Simulation summary

amorphous InGaZnO$_4$ (a-InGaZnO$_4$), O atom (of a hydroxyl; neighbours Zn at 1.93 Å (which has 4 O), In at 2.08 Å (6 O); H at 0.986 Å; 0.99 Å from the defect) at interstitial H (charge +1; as a hydroxyl; nearest metals Zn at 2.5 Å, In at 2.6 Å, Ga at 3.0 Å, In at 3.0 Å and In at 3.2 Å)
functional: r2SCAN ΔSCF
remark: a learned potential made the glass; includes a lasting rearrangement of the glass; without the cell's charged background, about 0.2 eV higher per unit of positive charge
XPS chemical shift ΔE$_b$ of the O 1s level relative to its mean in the defect-free film: 0.97 eV